Calculated properties

tetragonal ordered Ta₀.₅Nb₀.₅W₂Mo (P4̄m2), neutral Ta monovacancy (V_Ta), 32-atom cell by r²SCAN => mean radial displacement of the defect's first coordination shell (positive outward) -0.053 Å, max. displacement of host atoms 0.055 Å
trigonal Hg₂Cd₄Se₃Te₃ (P3m1), neutral Cd monovacancy (V_Cd) (site 3 of 4), 36-atom cell by r²SCAN => mean radial displacement of the defect's first coordination shell (positive outward) -0.065 Å, max. displacement of host atoms 0.169 Å
triclinic AgAu₂Pd₄ (P1), neutral Au monovacancy (V_Au) (next to 2 Ag, 2 Au and 8 Pd), 28-atom cell by r²SCAN => mean radial displacement of the defect's first coordination shell (positive outward) -0.044 Å, max. displacement of host atoms 0.091 Å
Hf2Se3Te (Cm), neutral Se vacancy (site 2 of 6), 36-atom cell by r2SCAN+D3(BJ) => mean radial displacement of the defect's first coordination shell (positive outward) 0.397 Å, max. displacement of host atoms 0.404 Å
MgLa2Rh3Ge4 (P-4m2), neutral Rh-on-Ge antisite (site 1 of 3), 30-atom cell by r²SCAN => mean radial displacement of the defect's first coordination shell (positive outward) 0.074 Å, max. displacement of host atoms 0.193 Å
rhombohedral Zn₅Mg₂S₇ (R3m), neutral Zn monovacancy (V_Zn) (site 1 of 5), 42-atom cell by r²SCAN => mean radial displacement of the defect's first coordination shell (positive outward) 0.052 Å, max. displacement of host atoms 0.156 Å
hexagonal Ti₄C₂AsSe (P6̄m2), neutral Ti monovacancy (V_Ti) (site 1 of 2), 32-atom cell by r²SCAN => mean radial displacement of the defect's first coordination shell (positive outward) 0.111 Å, max. displacement of host atoms 0.112 Å
cubic Cu₃MnTe₄ (P4̄3m), neutral Mn monovacancy (V_Mn), 32-atom cell by r²SCAN => mean radial displacement of the defect's first coordination shell (positive outward) -0.071 Å, max. displacement of host atoms 0.216 Å
IrZnGa4 (I4/mcm), neutral Ir vacancy, 24-atom cell by r²SCAN => mean radial displacement of the defect's first coordination shell (positive outward) -0.040 Å, max. displacement of host atoms 0.178 Å
SrCo2Zn3 (P6/mmm), neutral Sr vacancy, 36-atom cell by r²SCAN => mean radial displacement of the defect's first coordination shell (positive outward) -0.045 Å, max. displacement of host atoms 0.183 Å
CaIrNi (C2/m), neutral Ir-on-Ni antisite, 36-atom cell by r²SCAN => mean radial displacement of the defect's first coordination shell (positive outward) 0.023 Å, max. displacement of host atoms 0.041 Å
monoclinic Zn₅CdS₄Se₂ (Pm), neutral antisite S on the Se sublattice (S_Se) (site 1 of 2), 24-atom cell by r²SCAN => mean radial displacement of the defect's first coordination shell (positive outward) -0.075 Å, max. displacement of host atoms 0.096 Å
cubic TlSc₃B (Pm3̄m), neutral antisite Tl on the Sc sublattice (Tl_Sc), 35-atom cell by r²SCAN => mean radial displacement of the defect's first coordination shell (positive outward) 0.025 Å, max. displacement of host atoms 0.165 Å
trigonal CrLaP₂O₈ (P3̄), neutral P monovacancy (V_P), 36-atom cell by HSE06 => mean radial displacement of the defect's first coordination shell (positive outward) 0.153 Å, max. displacement of host atoms 0.553 Å
orthorhombic WSSe (Pnma), neutral S monovacancy (V_S), 24-atom cell by r2SCAN+D3(BJ) => mean radial displacement of the defect's first coordination shell (positive outward) -0.050 Å, max. displacement of host atoms 0.079 Å
trigonal W₃NbS₅Se₃ (P3m1), neutral W monovacancy (V_W) (site 3 of 3), 36-atom cell by r2SCAN+D3(BJ) => mean radial displacement of the defect's first coordination shell (positive outward) 0.022 Å, max. displacement of host atoms 0.167 Å
hexagonal BiAg₆Mg (P6̄m2), neutral antisite Bi on the Ag sublattice (Bi_Ag) (site 2 of 2), 24-atom cell by r²SCAN => mean radial displacement of the defect's first coordination shell (positive outward) 0.096 Å, max. displacement of host atoms 0.187 Å
RbBrCl2 (R-3m), neutral Br-on-Cl antisite, 48-atom cell by r²SCAN => mean radial displacement of the defect's first coordination shell (positive outward) 0.026 Å, max. displacement of host atoms 0.106 Å
FeCr2O4 (Cmcm), neutral Fe vacancy, 42-atom cell by r²SCAN => mean radial displacement of the defect's first coordination shell (positive outward) 0.074 Å, max. displacement of host atoms 0.257 Å
tetragonal ZnPd₉Nb₂ (P4/mmm), neutral Nb monovacancy (V_Nb), 24-atom cell by r²SCAN => mean radial displacement of the defect's first coordination shell (positive outward) -0.005 Å, max. displacement of host atoms 0.152 Å
monoclinic Ti₂CuO₅ (C2/c), neutral O monovacancy (V_O) (3-fold site), 32-atom cell by r²SCAN => mean radial displacement of the defect's first coordination shell (positive outward) 0.157 Å, max. displacement of host atoms 0.344 Å
rhombohedral NiSrGe₂ (R3̄m), neutral antisite Ge on the Ni sublattice (Ge_Ni), 32-atom cell by r²SCAN => mean radial displacement of the defect's first coordination shell (positive outward) 0.208 Å, max. displacement of host atoms 0.209 Å
monoclinic ordered Hg₀.₈Zn₀.₂Se₀.₄Te₀.₆ (Cm), neutral Hg monovacancy (V_Hg) (site 2 of 4), 30-atom cell by r²SCAN => mean radial displacement of the defect's first coordination shell (positive outward) -0.316 Å, max. displacement of host atoms 0.350 Å
trigonal SnW₃S₇Se (P3m1), neutral W monovacancy (V_W) (site 2 of 3), 36-atom cell by r2SCAN+rVV10 => mean radial displacement of the defect's first coordination shell (positive outward) 0.071 Å, max. displacement of host atoms 0.324 Å